Calculated properties

According to r2SCAN meta-GGA, zinc-blende GeC in F-43m (uniaxial [111] strain of +3.6%) has a wavenumber of the lowest-lying optical phonon at the Brillouin zone centre (negative if imaginary) of 619.6 1/cm, a mean electronic dielectric constant ε∞ of 7.796, a mean long-wavelength refractive index of 2.792 and a Δn (ne − no) of 0.121.
At the PBE+D3(BJ) level, MoWS3Se in P3m1 shows a mean atomic volume of 17.9 Å3/atom.
According to WC, SiC in P-6m2 has an electronic DOS in a window of about ±0.2 eV centered on the Fermi energy of 0.291 states/eV per atom and an average Fermi velocity of 10.67 10⁵ m/s.
At the SevenNet-0 (machine-learned potential) level, Cr2SbTe in P-6m2 (ε_biax = -1.2% in the (0001) plane) shows an E_strain of 1.291 meV per atom and an average in-plane stress (tensile positive) of -0.783 GPa.
At the DFT-LDA level, NiAs-type BiNi in P6_3/mmc (remark: without LO-TO splitting) shows a highest optical phonon frequency at Γ of 227 1/cm.
At the PBE+D3(BJ) level, Cd2AsCl in P3m1 (remark: doubtful) shows an elastic stiffness constant C13 of 18.67 GPa, an elastic stiffness constant C33 of 31.30 GPa and an elastic stiffness constant C44 of 6.20 GPa.
At the r2SCAN meta-GGA level, Fe2MnB2O6 in Pnnm shows a net spin moment of 0.00 μB/atom.
At the DFT (PBEsol) level, TiSc2CaO6 in Imm2 shows a wavenumber of the lowest-lying optical phonon at the Brillouin zone centre (negative if imaginary) of 83.38 1/cm, a mean electronic dielectric constant ε∞ of 4.729 and a mean long-wavelength refractive index of 2.175.
At the PET-MAD-S 1.6 (machine-learned potential) level, Ni3In2S2 in R-3m (-1.5% uniaxial strain along [0001]) shows an E_strain of 1.501 meV per atom and an applied uniaxial stress (σ > 0 for tension) of -1.957 GPa.
According to DFT (PBEsol), ZnSiN2 in P3m1 has an elastic stiffness constant C13 of 90.85 GPa, an elastic stiffness constant C33 of 401.6 GPa and an elastic stiffness constant C44 of 73.02 GPa.
According to DFT-LDA, anti-Ruddlesden-Popper Bi2Ba4O has an elastic stiffness constant C33 of 70.31 GPa and an elastic stiffness constant C44 of 15.96 GPa.
According to r2SCAN meta-GGA, B3 BeS (uniaxial [001] strain of -1%) has a wavenumber of the lowest-lying optical phonon at the Brillouin zone centre (negative if imaginary) of 567.1 1/cm, a mean electronic dielectric constant ε∞ of 4.947, a mean long-wavelength refractive index of 2.224 and a Δn (ne − no) of -0.008.